Crystal & Space group & Case & Method & Remark & ⁶⁷Zn isotropic hyperfine interaction A_iso [MHz] & ⁶⁷Zn dipolar hyperfine coupling T (A∥ = a_iso + 2T) [MHz] \\
\hline
wurtzite ZnO & No. 186 & Mn-on-Zn substitution, charge 0, spin 5/2, about C3v symmetry, nucleus: Zn with 4 O at 1.97 to 1.98 Å, 3.22 Å from the atom with the most spin, mean of 3 alike & HSE06 & the isotropic part lacks core polarization & 0.42 & 0.13 \\